Calculated properties

molybdenum in Im3̄m, no. 229, substrate-free layer, 0.46 nm thick, parallel to the (111) plane, 5 atomic layers, 300 K, current along [10-1] | PBEsol + non-self-consistent spin-orbit coupling on rescaled r2SCAN geometries (remark: not checked against measurements; very sensitive to the Fermi level) | σ/σ_bulk (same constant τ) 0.0703
ruthenium aluminide in Pm3̄m, no. 221, substrate-free layer, 0.78 nm thick, parallel to the (111) plane, 9 atomic layers, both faces Al-terminated, with 6.5 Cl atoms/nm² adsorbed in an ordered layer on the top face, 300 K, current along [1-21] | RPBE on rescaled r2SCAN geometries (remark: not checked against measurements) | σ/σ_bulk (same constant τ) 0.236